First-principles data

I-42d AgAlS2(101) on Fd-3m Si(110) | r²SCAN+rVV10 | interface separation energy: 1.59 J m-2 | d_min (film–substrate): 2.21 angstrom | dipole potential step across the interface: -0.178 eV
film of AlB2-type YSi2(11-20) on In4Sn3O12(001) | r²SCAN+rVV10 | d_min (film–substrate): 1.68 angstrom | dipole potential step across the interface: -1.12 eV
film of RuAl2(001) on SrZn2P2(0001) | r²SCAN+rVV10 | interface separation energy: 1.64 J m-2 | d_min (film–substrate): 2.49 angstrom | dipole potential step across the interface: 0.402 eV
Al(100) on ZnGeP2(110), coincidence cell 2 | r²SCAN+rVV10 with HSE06 band edges (remark: this method failed a lab check: a barrier's change between two metals on one substrate) | electron Schottky barrier: 0.945 eV | hole Schottky barrier: 0.923 eV
film of BaCu2O2(001) on monoclinic Al2O3(100) | r²SCAN+rVV10 | interface separation energy: 0.918 J m-2 | d_min (film–substrate): 1.92 angstrom | dipole potential step across the interface: -1.35 eV
Fm-3m Au(100) on C2/c V2Se9(110) | r²SCAN+rVV10 with HSE06 band edges (remark: this method failed a lab check: a barrier's change between two metals on one substrate) | electron Schottky barrier: 0.809 eV | hole Schottky barrier: 0.724 eV
Pmn21 Cu2HgSiS4(110) on P63/m Ba4Ta2O9(10-12) | r²SCAN+rVV10 with HSE06 band edges | VBM of Cu2HgSiS4 relative to Ba4Ta2O9: 1.93 eV | CBM of Cu2HgSiS4 relative to Ba4Ta2O9: -2.03 eV
film of AlTaO4(010) on TiO2(100) [P4_2/mnm] | r²SCAN+rVV10 | interface separation energy: 0.920 J m-2 | d_min (film–substrate): 1.83 angstrom | dipole potential step across the interface: -0.341 eV
film of ZrSi2(021) on TaSi2(0001) | r²SCAN+rVV10 | interface separation energy: 2.97 J m-2 | d_min (film–substrate): 2.37 angstrom | interfacial contact potential: 0.647 eV
Si(111) with a Ca3VN3(010) overlayer | r²SCAN+rVV10 with HSE06 band edges | VBM of Ca3VN3 relative to Si: -0.663 eV | CBM of Ca3VN3 relative to Si: 0.129 eV
hexagonal MoTe2(0001) with a RbCaF3(100) overlayer | r²SCAN+rVV10 with HSE06 band edges | VBM of RbCaF3 relative to MoTe2: -3.22 eV | CBM of RbCaF3 relative to MoTe2: 4.29 eV
UZnAs2 (P4/nmm, tetragonal) | DFT (r2SCAN) | weight gain in the first step of magnesium uptake: 2.7 %